{"formula": "FeB-type HfSi", "sg": "Pnma, No. 62", "case": "(100) surface, 13.6 Å slab", "xc": "PET-MAD-S 1.6 (machine-learned potential)", "surface energy σ [J/m²]": 2.75}
{"formula": "chalcopyrite LiInTe2", "sg": "I-42d", "case": "(110) surface, 13.8 Å film", "xc": "revTPSS", "remark": "doubtful: it includes the strain energy of another functional's geometry", "surface energy σ [J/m²]": 0.29}